Relaxed structures from a DFT study of F on C's site at the Si core of the 90° Shockley partial in SiC (F-43m)

They can include metastable forms and reference structures, such as a clean host or a free molecule. Learned potentials proposed many of the starting structures, and made any amorphous part.

The defect in the dipole's cell (C287FSi288, charge +3), relaxed in r2SCAN:
576
Lattice="15.0888 -15.1411 0.0158 16.9147 15.1411 -0.0209 0 0 12.3218" pbc="T T T"
Si 17.458 -12.284 0.012
C 12.054 -10.418 0.01
Si 13.835 -9.785 0.01
C 8.437 -7.894 0.017
C 13.82 -7.883 0.007
Si 15.607 -7.258 0.006
C 15.637 -5.36 0.005
C 20.924 -5.382 0.005
Si 22.698 -4.784 0.021
Si 6.584 -4.712 0.005
Si 17.432 -4.735 0.002
C 22.749 -2.901 0.022
C 27.844 -2.914 0.006
C 6.515 -2.813 0.004
C 12.153 -2.794 0.018
Si 2.87 -2.197 0.011
Si 14.035 -2.191 0.016
C 2.621 -0.309 0.032
C 14.293 -0.297 -0.002
Si 0.809 0.322 0.004
Si 6.056 0.365 0.02
C 27.269 2.155 0.005
Si 29.045 2.823 -0.007
C 18.156 4.739 -0.002
C 23.548 4.677 0.028
C 12.868 4.78 0
Si 25.349 5.315 0.004
Si 14.638 5.398 -0.004
Si 19.955 5.356 0.003
C 9.34 7.244 -0.003
C 14.636 7.264 0.003
C 19.965 7.253 0.001
Si 11.104 7.861 0.017
Si 16.403 7.897 -0.002
Si 21.751 7.88 0.005
C 11.08 9.718 0.046
C 16.362 9.779 -0.005
C 21.724 9.785 -0.004
Si 12.826 10.361 0.004
Si 18.125 10.411 -0.008
C 18.031 12.3 -0.015
Si 14.469 12.909 -0.018
Si 23.547 2.75 0.064
Si 24.521 -2.323 0.169
C 25.055 -0.501 0.604
Si 8.834 0.484 1.18
C 26.589 -0.493 1.315
F 11.99 -0.005 1.414
C 13.055 -12.936 1.547
C 14.738 -10.406 1.549
C 20.034 -10.37 1.532
Si 16.504 -9.772 1.548
C 11.126 -7.896 1.548
C 16.488 -7.883 1.546
C 21.776 -7.884 1.538
Si 12.926 -7.274 1.549
Si 18.26 -7.251 1.544
Si 23.544 -7.288 1.549
C 12.956 -5.353 1.549
C 18.288 -5.368 1.543
C 7.519 -5.329 1.549
Si 9.317 -4.76 1.514
Si 20.066 -4.754 1.544
Si 14.773 -4.736 1.546
C 20.145 -2.869 1.538
C 9.331 -2.806 1.46
C 14.867 -2.833 1.547
Si 11.17 -2.555 1.527
Si 16.702 -2.204 1.538
C 22.169 -0.383 1.488
C 16.931 -0.313 1.524
Si 18.775 0.317 1.496
Si 30.173 0.31 1.511
Si 13.71 0.47 1.53
C 3.268 2.229 1.535
C 18.962 2.202 1.526
C 8.47 2.291 1.463
C 13.671 2.283 1.532
Si 20.802 2.804 1.532
Si 4.984 2.905 1.516
Si 15.469 2.899 1.534
Si 10.196 2.961 1.52
C 20.845 4.707 1.542
C 26.243 4.659 1.539
C 10.224 4.793 1.538
C 15.504 4.762 1.539
Si 6.696 5.404 1.507
Si 11.992 5.395 1.542
Si 17.288 5.385 1.538
C 22.658 7.241 1.549
C 17.293 7.268 1.539
Si 13.749 7.883 1.545
Si 19.072 7.895 1.54
C 13.712 9.754 1.547
C 19.039 9.789 1.536
Si 15.461 10.4 1.536
Si 20.814 10.427 1.535
C 15.37 12.283 1.523
Si 17.107 12.931 1.524
C 16.891 14.822 1.519
Si 14.814 -12.297 1.551
Si 11.13 -9.82 1.552
Si 7.529 -7.266 1.559
C 23.54 -5.445 1.558
Si 25.29 -4.834 1.624
C 3.825 -2.815 1.557
Si 21.924 -2.272 1.552
Si 26.963 -2.328 1.554
Si 5.599 -2.154 1.565
C 5.349 -0.265 1.61
Si 3.473 0.346 1.563
Si 26.27 2.718 1.552
Si 22.652 5.317 1.567
C 11.988 7.247 1.555
C 25.26 -2.994 1.714
C 24.384 2.104 1.656
Si 23.921 0.23 1.868
C 9.105 -0.328 2.875
C 29.279 -0.336 3.011
Si 21.344 0.269 3.017
Si 27.402 0.262 2.963
Si 7.584 2.947 3.013
C 7.586 4.793 3.04
C 15.719 -12.926 3.09
Si 17.464 -12.284 3.093
C 12.051 -10.426 3.09
C 17.396 -10.401 3.088
Si 13.833 -9.789 3.089
Si 19.148 -9.759 3.081
C 8.435 -7.897 3.097
C 13.82 -7.887 3.088
C 19.13 -7.889 3.082
Si 10.228 -7.265 3.089
Si 15.606 -7.259 3.086
Si 20.894 -7.273 3.079
C 15.638 -5.363 3.083
C 20.9 -5.417 3.084
C 10.24 -5.324 3.076
Si 12.062 -4.754 3.091
Si 22.667 -4.844 3.091
Si 6.634 -4.664 3.1
Si 17.431 -4.737 3.082
C 22.672 -3.02 3.088
C 27.847 -2.901 3.101
C 12.115 -2.764 3.08
C 17.527 -2.846 3.078
C 6.64 -2.681 3.093
Si 2.863 -2.199 3.09
Si 8.548 -2.163 3.053
Si 14.013 -2.186 3.069
Si 19.327 -2.224 3.076
C 2.631 -0.307 3.088
C 14.234 -0.291 3.088
C 19.543 -0.335 3.054
Si 0.822 0.324 3.071
Si 16.127 0.345 3.081
C 11.023 2.232 3.056
C 16.286 2.225 3.074
C 21.658 2.155 3.095
C 27.245 2.161 3.065
C 5.838 2.34 3.07
Si 29.033 2.812 3.061
Si 12.812 2.879 3.091
Si 18.102 2.851 3.072
C 12.846 4.741 3.082
C 18.16 4.74 3.076
C 23.544 4.675 3.129
Si 25.35 5.311 3.088
Si 9.341 5.41 3.071
Si 14.626 5.379 3.082
Si 19.961 5.359 3.082
C 9.339 7.254 3.081
C 14.628 7.251 3.084
C 19.975 7.264 3.08
Si 11.107 7.856 3.101
Si 16.398 7.89 3.08
Si 21.766 7.896 3.086
C 11.089 9.702 3.128
C 16.359 9.774 3.076
C 21.755 9.824 3.077
Si 12.826 10.364 3.093
Si 18.122 10.408 3.074
C 18.026 12.297 3.065
Si 14.464 12.918 3.055
Si 5.999 0.495 3.199
Si 23.535 2.751 3.186
Si 24.355 -2.348 3.266
Si 10.64 0.479 3.412
C 23.842 -0.514 3.731
Si 8.093 0.506 4.291
C 22.302 -0.503 4.404
C 26.733 -0.381 4.547
C 8.451 2.317 4.55
C 13.041 -12.939 4.623
Si 14.809 -12.302 4.628
C 14.735 -10.409 4.63
C 20.033 -10.367 4.629
Si 11.148 -9.794 4.632
Si 16.502 -9.774 4.628
C 11.137 -7.88 4.626
C 16.485 -7.885 4.626
C 21.778 -7.883 4.619
Si 12.929 -7.26 4.625
Si 18.257 -7.255 4.622
Si 23.545 -7.278 4.636
Si 7.537 -7.25 4.64
C 18.282 -5.375 4.623
C 23.542 -5.428 4.643
C 7.541 -5.312 4.636
C 12.961 -5.343 4.623
Si 20.059 -4.767 4.622
Si 9.347 -4.692 4.636
Si 14.77 -4.726 4.619
C 20.13 -2.893 4.619
C 3.808 -2.833 4.625
C 14.857 -2.827 4.608
C 9.384 -2.75 4.63
Si 21.905 -2.329 4.61
Si 26.958 -2.271 4.631
Si 5.567 -2.155 4.636
Si 16.691 -2.203 4.614
C 16.922 -0.315 4.613
Si 3.421 0.338 4.645
Si 18.745 0.32 4.598
Si 30.153 0.308 4.57
C 3.261 2.229 4.622
C 13.638 2.231 4.623
C 18.948 2.207 4.615
Si 20.781 2.819 4.62
Si 26.341 2.8 4.637
Si 4.98 2.911 4.623
Si 10.191 2.941 4.63
Si 15.436 2.863 4.62
C 15.494 4.742 4.619
C 20.839 4.719 4.626
C 26.279 4.706 4.623
C 10.221 4.78 4.608
Si 22.647 5.333 4.649
Si 6.697 5.402 4.593
Si 11.991 5.389 4.629
Si 17.281 5.373 4.619
C 11.988 7.243 4.637
C 17.289 7.259 4.619
C 22.661 7.254 4.631
Si 13.749 7.878 4.627
Si 19.069 7.887 4.62
C 13.715 9.746 4.627
C 19.035 9.781 4.614
Si 15.461 10.401 4.615
Si 20.808 10.417 4.617
C 15.37 12.289 4.602
Si 17.109 12.933 4.602
C 16.893 14.825 4.585
Si 25.299 -4.822 4.682
C 25.275 -2.973 4.739
Si 11.251 -2.169 4.674
C 5.185 -0.284 4.678
C 11.563 -0.277 4.745
Si 13.435 0.368 4.657
C 24.558 2.139 4.74
Si 24.988 0.256 4.953
C 7.836 -0.29 5.977
Si 21.515 0.26 6.045
Si 8.304 -2.153 6.113
Si 19.333 -2.22 6.149
C 19.625 -0.338 6.098
C 29.363 -0.339 6.126
Si 16.094 0.332 6.15
Si 27.567 0.261 6.081
C 21.69 2.157 6.136
C 5.879 2.254 6.147
Si 7.583 2.94 6.113
C 7.583 4.788 6.127
C 18.032 12.3 6.146
Si 14.469 12.909 6.143
C 15.713 -12.926 6.171
Si 17.458 -12.283 6.173
C 12.055 -10.417 6.172
C 17.396 -10.396 6.169
Si 13.835 -9.781 6.171
Si 19.146 -9.742 6.163
C 8.44 -7.887 6.179
C 13.819 -7.878 6.168
C 19.136 -7.87 6.163
Si 10.235 -7.255 6.168
Si 15.604 -7.253 6.166
Si 20.905 -7.253 6.16
C 15.634 -5.355 6.163
C 20.924 -5.382 6.165
C 10.265 -5.335 6.155
Si 22.698 -4.784 6.181
Si 6.591 -4.706 6.177
Si 12.077 -4.721 6.17
Si 17.428 -4.733 6.161
C 22.749 -2.901 6.183
C 27.844 -2.914 6.167
C 6.521 -2.809 6.171
C 12.178 -2.822 6.16
C 17.524 -2.841 6.156
Si 2.872 -2.197 6.174
Si 14.022 -2.193 6.161
C 2.627 -0.308 6.192
C 14.283 -0.308 6.155
Si 0.811 0.323 6.164
Si 6.045 0.363 6.188
C 16.279 2.216 6.156
C 27.27 2.156 6.166
C 11.078 2.353 6.16
Si 18.087 2.849 6.154
Si 23.547 2.752 6.225
Si 29.045 2.825 6.155
Si 12.832 2.918 6.168
C 18.154 4.736 6.16
C 23.549 4.679 6.189
C 12.87 4.773 6.166
Si 25.351 5.321 6.166
Si 9.342 5.401 6.153
Si 14.635 5.39 6.164
Si 19.953 5.355 6.165
C 9.34 7.246 6.157
C 14.636 7.261 6.165
C 19.965 7.253 6.163
Si 11.104 7.862 6.18
Si 16.402 7.894 6.16
Si 21.753 7.882 6.169
C 11.08 9.718 6.207
C 16.363 9.778 6.156
C 21.728 9.787 6.158
Si 12.826 10.361 6.165
Si 18.125 10.411 6.154
Si 24.521 -2.322 6.33
Si 10.913 0.52 6.361
C 25.055 -0.5 6.765
Si 8.807 0.511 7.348
C 26.589 -0.493 7.476
C 9.404 -2.736 7.616
C 22.168 -0.383 7.647
C 8.451 2.321 7.633
C 13.056 -12.935 7.707
Si 14.815 -12.296 7.712
C 14.738 -10.403 7.71
C 20.033 -10.368 7.692
Si 11.13 -9.813 7.713
Si 16.505 -9.77 7.709
C 11.128 -7.89 7.709
C 16.487 -7.88 7.706
C 21.776 -7.882 7.697
Si 12.924 -7.258 7.71
Si 23.544 -7.286 7.71
Si 7.54 -7.241 7.721
Si 18.259 -7.25 7.704
C 18.285 -5.366 7.702
C 23.54 -5.443 7.718
C 7.546 -5.302 7.71
C 12.958 -5.349 7.71
Si 20.064 -4.753 7.704
Si 9.357 -4.674 7.673
Si 14.765 -4.728 7.706
C 20.141 -2.869 7.698
C 3.824 -2.815 7.718
C 14.864 -2.83 7.706
Si 21.921 -2.272 7.712
Si 26.963 -2.327 7.715
Si 5.602 -2.15 7.733
Si 11.325 -2.156 7.694
Si 16.691 -2.201 7.697
C 16.93 -0.315 7.681
Si 3.477 0.346 7.727
Si 13.51 0.339 7.719
Si 18.765 0.315 7.655
Si 30.175 0.311 7.672
C 3.264 2.229 7.696
C 13.652 2.225 7.7
C 18.962 2.201 7.686
Si 26.27 2.721 7.712
Si 20.8 2.805 7.692
Si 4.981 2.907 7.681
Si 15.435 2.862 7.699
Si 10.197 2.963 7.691
C 15.497 4.742 7.701
C 20.847 4.709 7.702
C 26.244 4.663 7.7
C 10.221 4.802 7.7
Si 22.655 5.324 7.728
Si 6.694 5.407 7.669
Si 11.991 5.396 7.705
Si 17.28 5.375 7.7
C 22.666 7.25 7.71
C 11.989 7.25 7.716
C 17.29 7.262 7.701
Si 13.749 7.883 7.707
Si 19.071 7.892 7.701
C 13.713 9.754 7.708
C 19.04 9.788 7.697
Si 15.462 10.4 7.697
Si 20.816 10.428 7.697
C 15.371 12.283 7.684
Si 17.108 12.932 7.684
C 16.893 14.823 7.679
Si 25.29 -4.833 7.785
C 5.344 -0.261 7.779
C 11.769 -0.302 7.77
C 24.385 2.105 7.816
C 25.26 -2.993 7.875
Si 23.92 0.231 8.028
C 9.1 -0.283 9.065
Si 27.402 0.263 9.123
C 12.051 -10.425 9.25
C 17.396 -10.4 9.248
Si 13.833 -9.786 9.249
Si 19.148 -9.758 9.243
C 13.82 -7.883 9.248
C 19.13 -7.887 9.243
Si 15.605 -7.255 9.247
Si 20.894 -7.272 9.241
Si 10.231 -7.245 9.245
C 15.636 -5.359 9.246
C 20.9 -5.417 9.244
C 10.251 -5.308 9.234
Si 12.069 -4.709 9.245
Si 17.428 -4.734 9.243
C 22.671 -3.019 9.248
C 17.523 -2.845 9.24
Si 2.862 -2.199 9.25
Si 19.323 -2.222 9.236
Si 8.582 -2.113 9.182
C 19.543 -0.335 9.213
C 29.28 -0.335 9.171
Si 0.823 0.324 9.233
Si 16.116 0.333 9.239
Si 21.343 0.269 9.176
Si 10.863 0.358 9.245
C 11.022 2.242 9.22
C 16.29 2.217 9.235
C 27.245 2.161 9.225
C 5.828 2.348 9.233
Si 18.097 2.847 9.23
Si 29.034 2.814 9.221
Si 12.798 2.873 9.227
Si 7.574 2.957 9.177
C 12.848 4.743 9.242
C 18.161 4.738 9.237
C 7.582 4.804 9.204
Si 25.351 5.318 9.247
Si 9.339 5.415 9.231
Si 14.624 5.376 9.239
Si 19.96 5.359 9.242
C 9.337 7.259 9.242
C 14.629 7.25 9.244
C 19.976 7.265 9.24
Si 16.397 7.889 9.24
Si 21.769 7.9 9.245
C 16.359 9.773 9.237
C 21.76 9.827 9.237
Si 18.121 10.408 9.234
C 18.025 12.297 9.225
Si 14.464 12.919 9.216
C 15.718 -12.925 9.251
Si 17.464 -12.284 9.255
C 8.44 -7.889 9.258
Si 22.667 -4.843 9.251
Si 6.644 -4.648 9.254
C 27.847 -2.9 9.262
C 12.152 -2.802 9.265
C 6.646 -2.672 9.255
Si 14.018 -2.187 9.25
C 2.631 -0.307 9.252
C 14.301 -0.303 9.27
C 21.659 2.156 9.255
Si 23.536 2.753 9.345
C 23.546 4.679 9.289
Si 11.106 7.858 9.26
C 11.089 9.705 9.289
Si 12.826 10.365 9.254
Si 24.354 -2.347 9.426
Si 6.01 0.501 9.378
C 23.841 -0.514 9.891
Si 8.11 0.514 10.409
C 22.302 -0.502 10.564
C 26.733 -0.381 10.707
Si 30.153 0.308 10.731
C 8.448 2.323 10.712
Si 10.19 2.935 10.732
C 16.892 14.825 10.745
C 13.041 -12.939 10.783
Si 14.809 -12.302 10.789
C 14.735 -10.409 10.79
C 20.032 -10.364 10.793
Si 11.149 -9.794 10.79
Si 16.502 -9.774 10.789
C 11.137 -7.88 10.784
C 16.485 -7.885 10.787
C 21.778 -7.881 10.783
Si 12.93 -7.261 10.787
Si 18.257 -7.255 10.783
Si 23.545 -7.277 10.798
Si 7.538 -7.247 10.797
C 18.282 -5.374 10.784
C 23.542 -5.427 10.805
C 7.543 -5.309 10.795
C 12.963 -5.346 10.783
Si 20.059 -4.767 10.783
Si 25.299 -4.822 10.843
Si 9.35 -4.685 10.779
Si 14.772 -4.728 10.787
C 20.13 -2.893 10.779
C 3.805 -2.833 10.784
C 14.863 -2.83 10.794
C 9.391 -2.744 10.784
Si 21.905 -2.329 10.771
Si 26.958 -2.271 10.792
Si 5.564 -2.152 10.786
Si 11.26 -2.163 10.799
Si 16.697 -2.202 10.782
C 5.179 -0.286 10.849
C 16.941 -0.316 10.774
Si 3.421 0.337 10.81
Si 18.754 0.32 10.759
Si 13.464 0.368 10.787
C 3.259 2.229 10.785
C 13.645 2.235 10.774
C 18.952 2.207 10.774
Si 20.783 2.82 10.779
Si 26.341 2.8 10.797
Si 4.978 2.912 10.783
Si 15.441 2.865 10.769
C 15.496 4.743 10.779
C 20.841 4.72 10.787
C 26.279 4.706 10.782
C 10.218 4.781 10.767
Si 22.648 5.335 10.809
Si 6.697 5.404 10.756
Si 11.987 5.391 10.779
Si 17.282 5.374 10.777
C 11.987 7.245 10.796
C 17.289 7.26 10.779
C 22.662 7.255 10.791
Si 13.749 7.879 10.784
Si 19.07 7.888 10.779
C 13.715 9.747 10.787
C 19.035 9.781 10.774
Si 15.461 10.402 10.775
Si 20.808 10.418 10.773
C 15.369 12.289 10.762
Si 17.108 12.933 10.763
C 25.275 -2.973 10.899
C 11.592 -0.27 10.861
C 24.558 2.139 10.901
Si 24.988 0.256 11.113
C 7.864 -0.291 12.137
Si 8.286 -2.162 12.232
Si 21.519 0.259 12.207
Si 27.567 0.261 12.242
C 15.712 -12.926 12.332
C 17.396 -10.397 12.33
Si 19.146 -9.742 12.325
C 19.136 -7.87 12.325
Si 10.233 -7.273 12.323
Si 20.905 -7.253 12.323
C 10.256 -5.348 12.314
Si 12.074 -4.767 12.32
C 17.531 -2.842 12.321
Si 19.339 -2.22 12.312
C 19.632 -0.338 12.261
C 29.362 -0.339 12.287
Si 16.133 0.34 12.299
Si 10.85 0.579 12.305
C 16.286 2.224 12.315
C 21.691 2.156 12.297
C 5.884 2.253 12.308
C 11.083 2.365 12.304
Si 7.59 2.935 12.261
Si 12.844 2.936 12.294
Si 18.097 2.853 12.311
C 7.584 4.784 12.292
Si 9.342 5.398 12.307
